First-principles data

[HSE06 + Boltzmann transport with a constant mean free path] cubic CsAuCl3, r2SCAN structure (remark: the same calculation in r2SCAN missed its lab check; without dispersion, so weakly bound layers or chains may lie too far apart): ordinary low-field Hall coefficient RH at 295 K (negative for electrons) = 4.95 ×10⁻¹⁰ m³/C
[PBEsol + Boltzmann transport with electron-phonon scattering] trigonal IrTe2 (remark: the same calculation in r2SCAN missed its lab check on Hall coefficients for a constant mean free path; without dispersion, so weakly bound layers or chains may lie too far apart): ordinary Hall coefficient for B ∥ a and ωcτ ≪ 1 at 295 K (RH < 0 for electrons) = -0.569 ×10⁻¹⁰ m³/C, ordinary weak-field Hall coefficient at 295 K with the field along the c axis (negative for electron-like carriers) = -1.60 ×10⁻¹⁰ m³/C, orientationally averaged weak-field ordinary Hall coefficient at 295 K = -0.914 ×10⁻¹⁰ m³/C, lattice-scattering-limited Hall mobility at 295 K based on averages over directions = 2.7 cm² V⁻¹ s⁻¹
[PBEsol + Boltzmann transport with a constant mean free path] YGaI in P-3m1, No. 164, r2SCAN structure (remark: the same calculation in r2SCAN missed its lab check; without dispersion, so weakly bound layers or chains may lie too far apart; so anisotropic that a polycrystal's value can lie far from the mean): ordinary Hall coefficient for B ∥ a and ωcτ ≪ 1 at 295 K (RH < 0 for electrons) = 38.2 ×10⁻¹⁰ m³/C, ordinary weak-field Hall coefficient at 295 K with the field along the c axis (negative for electron-like carriers) = -44.6 ×10⁻¹⁰ m³/C, orientationally averaged weak-field ordinary Hall coefficient at 295 K = 10.6 ×10⁻¹⁰ m³/C
[r²SCAN with spin–orbit coupling + Boltzmann transport with a constant mean free path] CsRu2As2 in I4/mmm, r2SCAN structure (remark: the same calculation in r2SCAN missed its lab check; so anisotropic that a polycrystal's value can lie far from the mean): ordinary Hall coefficient for B ∥ a and ωcτ ≪ 1 at 295 K (RH < 0 for electrons) = 4.59 ×10⁻¹⁰ m³/C, ordinary weak-field Hall coefficient at 295 K with the field along the c axis (negative for electron-like carriers) = 4.92 ×10⁻¹⁰ m³/C, orientationally averaged weak-field ordinary Hall coefficient at 295 K = 4.70 ×10⁻¹⁰ m³/C
[LAK + Boltzmann transport with a constant mean free path] BaPt2Ga2 in P2_1/c, No. 14, r2SCAN structure, axes b < c < a (remark: the same calculation in r2SCAN missed its lab check; a component's sign depends on the scattering that is assumed; so anisotropic that a polycrystal's value can lie far from the mean): orientationally averaged weak-field ordinary Hall coefficient at 295 K = 5.73 ×10⁻¹⁰ m³/C
[PBEsol + Boltzmann transport with a constant relaxation time] YGe3 in Cmcm, r2SCAN structure, axes c < a < b (remark: the same calculation in r2SCAN missed its lab check on Hall coefficients for a constant mean free path; so anisotropic that a polycrystal's value can lie far from the mean): ordinary Hall coefficient for B ∥ a and ωcτ ≪ 1 at 295 K (RH < 0 for electrons) = -1.54 ×10⁻¹⁰ m³/C, ordinary low-field Hall coefficient RH for B ∥ b at 295 K (negative for electrons) = 0.246 ×10⁻¹⁰ m³/C, ordinary weak-field Hall coefficient at 295 K with the field along the c axis (negative for electron-like carriers) = 2.32 ×10⁻¹⁰ m³/C, orientationally averaged weak-field ordinary Hall coefficient at 295 K = 0.342 ×10⁻¹⁰ m³/C
[r²SCAN + Boltzmann transport with a constant mean free path] Lu2Au2In in P4/mbm, No. 127, r2SCAN structure (remark: this method missed its lab check; the bands' parts of the mean Hall coefficient nearly cancel, so unequal scattering could change even its sign; so anisotropic that a polycrystal's value can lie far from the mean): ordinary Hall coefficient for B ∥ a and ωcτ ≪ 1 at 295 K (RH < 0 for electrons) = 2.51 ×10⁻¹⁰ m³/C, ordinary weak-field Hall coefficient at 295 K with the field along the c axis (negative for electron-like carriers) = -2.74 ×10⁻¹⁰ m³/C, orientationally averaged weak-field ordinary Hall coefficient at 295 K = 0.761 ×10⁻¹⁰ m³/C
[HSE06 + Boltzmann transport with a constant relaxation time] CaNi2As2 in I4/mmm, No. 139, r2SCAN structure (remark: the same calculation in r2SCAN missed its lab check on Hall coefficients for a constant mean free path): ordinary Hall coefficient for B ∥ a and ωcτ ≪ 1 at 295 K (RH < 0 for electrons) = 1.14 ×10⁻¹⁰ m³/C, ordinary weak-field Hall coefficient at 295 K with the field along the c axis (negative for electron-like carriers) = -0.608 ×10⁻¹⁰ m³/C, orientationally averaged weak-field ordinary Hall coefficient at 295 K = 0.558 ×10⁻¹⁰ m³/C
[LAK + Boltzmann transport with a constant relaxation time] LaRh3 in P63/mmc, r2SCAN structure (remark: the same calculation in r2SCAN missed its lab check on Hall coefficients for a constant mean free path): ordinary Hall coefficient for B ∥ a and ωcτ ≪ 1 at 295 K (RH < 0 for electrons) = -2.21 ×10⁻¹⁰ m³/C, ordinary weak-field Hall coefficient at 295 K with the field along the c axis (negative for electron-like carriers) = 1.50 ×10⁻¹⁰ m³/C, orientationally averaged weak-field ordinary Hall coefficient at 295 K = -0.975 ×10⁻¹⁰ m³/C
[r²SCAN with spin–orbit coupling + Boltzmann transport with a constant relaxation time] Cr3Si-type Mo3Os, r2SCAN structure (remark: the same calculation in r2SCAN missed its lab check on Hall coefficients for a constant mean free path; the mean Hall coefficient's sign depends on the scattering that is assumed): ordinary low-field Hall coefficient RH at 295 K (negative for electrons) = -0.260 ×10⁻¹⁰ m³/C
[r²SCAN + Boltzmann transport with a constant mean free path] face-centered cubic Li, r2SCAN structure (remark: this method missed its lab check): ordinary low-field Hall coefficient RH at 295 K (negative for electrons) = -1.23 ×10⁻¹⁰ m³/C
[LAK + Boltzmann transport with a constant mean free path] YSi2 in P6/mmm, No. 191, r2SCAN structure (remark: the same calculation in r2SCAN missed its lab check; the lattice has imaginary phonons at 295 K in one or more functionals; the mean Hall coefficient's sign depends on the scattering that is assumed): ordinary Hall coefficient for B ∥ a and ωcτ ≪ 1 at 295 K (RH < 0 for electrons) = 0.015 ×10⁻¹⁰ m³/C, ordinary weak-field Hall coefficient at 295 K with the field along the c axis (negative for electron-like carriers) = 1.26 ×10⁻¹⁰ m³/C, orientationally averaged weak-field ordinary Hall coefficient at 295 K = 0.431 ×10⁻¹⁰ m³/C